Calculated properties

Q: What does CCSD(T)//ωB97X-D3(BJ) give for the gas-phase ion-pair formation e⁻ + HfCl4(AsH3) → HfCl4⁻ + AsH3⁺ + e⁻ (remark: not checked against measurements)?
A: The Eth (thermochemical, 0 K) is 8.82 eV.

Task: estimate the r2SCAN meta-GGA result for vacancy-assisted cadmium migration in W (Im-3m, #229) (substitutional on the W site, paired with V_W) (remark: this method missed its lab check on differences between solutes).
Answer: activation energy for diffusion including vacancy formation, thermal equilibrium vacancies 4.99 eV and activation energy of diffusion at a fixed vacancy concentration 1.38 eV

Q: What does r2SCAN+rVV10//rev-vdW-DF2 give for Si2H6 adsorbed on Ni-terminated δ-Ni2Si(100) (axes b < a < c) precovered with 5.7 Cl per nm² (surface cell area 1.05 nm²) (remark: the same calculation in rev-vdW-DF2 missed its lab check on clean surfaces; the layer rearranges into a higher form than its reference, and a lower one may exist; it may split as it lands)?
A: The chemisorption or physisorption energy (negative if bound) is -1.82 eV and the adsorption energy relative to that on the clean surface (positive = destabilized) is 1.62 eV.

Task: estimate the harmonic transition-state theory on r2SCAN+rVV10//rev-vdW-DF2 result for the reaction Cu(CH3C(O)CHC(CH2)O)(P(CH3)3)* → Cu(P(CH3)3)* + CH3C(O)CHC(CH2)O* on Al/Cu-terminated θ-CuAl2(101) (remark: the same calculation in rev-vdW-DF2 missed its lab check on barriers; the saddle has no imaginary mode on a rigid slab; DFT didn't follow the whole path; an earlier saddle may be higher).
Answer: log10 of the forward rate constant in s⁻¹ at 200 °C 8.8, log10 of the forward rate constant in s⁻¹ at 300 °C 9.6, log10 of the forward rate constant in s⁻¹ at 400 °C 10.2 and log10 of the reverse rate constant in s⁻¹ at 300 °C, per site at unit coverages 1.4

Task: estimate the PBEsol at r2SCAN's lattice result for Si on C's site next to Ti on Si's site in 4H-SiC (P63mc) (4H polytype, charge +1, C3v symmetry, atom: the defect's Si, with 3 Si and 1 Ti as neighbours).
Answer: highest single-atom vibrational wavenumber with all other atoms frozen 436 cm⁻¹

Q: What does DD-PBE0 on HSE06 geometries give for the Nb_Hf–S_O complex in baddeleyite-type HfO2 (charge 0, spin 1/2, on the O site with 3 Hf at a mean 2.08 Å, about C1 symmetry, nucleus: O with 1 Nb at 2.11 Å and 3 Hf at 2.15 to 2.24 Å, 2.11 Å from the atom with the most spin, the higher in isotropic coupling's size of 2 such)?
A: The isotropic hyperfine parameter a for ¹⁷O is -1.06 MHz, the uniaxial hyperfine constant b of the oxygen-17 nucleus (A∥ = a + 2b) is -6.06 MHz, the ¹⁷O quadrupolar coupling constant CQ is 0.83 MHz and the N↑ − N↓ in the atom's Voronoi cell is 0.047 electrons.

Task: estimate the r2SCAN meta-GGA result for SiO2 (P41212, #92) (α-cristobalite type, shear plane (001), shear direction [010], other stresses relaxed to zero) (remark: past the peak, where the crystal may have given way).
Answer: stored elastic energy under 7% shear deformation 4.4 meV/atom

Q: What does r2SCAN meta-GGA give for the C_B–C_N complex in hexagonal BN (0 charge state, lattice parameters fixed at experimental values) (remark: such values missed their lab check, which had only other elements)?
A: The average change in boron 1s binding energy from its perfect-crystal value for 2 atoms 2.0 Å from the defect center (initial-state approximation) is -0.95 eV, the average change in boron 1s binding energy from its perfect-crystal value for 2 atoms 2.6 Å from the defect center (initial-state approximation) is 0.23 eV, the average change in boron 1s binding energy from its perfect-crystal value for 2 atoms 3.1 Å from the defect center (initial-state approximation) is 0.28 eV and the initial-state shift in B 1s core-electron binding energy (ΔCEBE) from its perfect-crystal value, for a single atom 3.6 Å from the defect center is -0.11 eV.

Task: estimate the r2SCAN+rVV10//rev-vdW-DF2 result for the reaction RhF6* → RhF5* + F* on Si-terminated MnP-type RhSi(011) (axes b < a < c) precovered with 7.6 CH3 per nm² (1.58 nm² cell) (remark: the same calculation in rev-vdW-DF2 missed its lab check on clean surfaces' barriers; the layer rearranges into a higher form than its reference, and a lower one may exist; the search may have missed a lower arrangement of the layer; any barrier to entering the layer is left out).
Answer: ETS relative to the gas-phase reactant -5.12 eV

Q: What does binary-encounter-Bethe (BEB) theory on G0W0 levels//ωB97X-D3(BJ) give for gaseous AlCl(NH2)2 (name: diamidochloroaluminium) (remark: this method missed its lab check)?
A: The peak electron-impact total ionization cross section (TICS) is 11.8 Å².

Q: What does harmonic transition-state theory on RPBE//rev-vdW-DF2 give for the reaction CH3CH2I* → CH3CHI* + H* on Ir(111) precovered with 2.5 Me-amd per nm² (1.61 nm² cell, Me-amd: N,N'-dimethylacetamidinate) (remark: the reactant is unbound in this method, so this means little)?
A: The log10 of the forward rate constant in s⁻¹ at 200 °C is -5.7, the log10 of the forward rate constant in s⁻¹ at 300 °C is -2.6 and the log10 of the forward rate constant in s⁻¹ at 400 °C is -0.4.

Q: What does r2SCAN meta-GGA give for Ir migration by the vacancy mechanism in Ru2Al3 (I4/mmm) (on Ru's site, paired with a vacancy of Ru)?
A: The m_Ir, lowest-energy state is 0 μ_B, the relaxation volume in the lowest-energy state is -1.4 Å3, the shortest Ir-Al distance in the lowest-energy state is 2.50 Å and the shortest Ir-Ru distance in the lowest-energy state is 3.00 Å.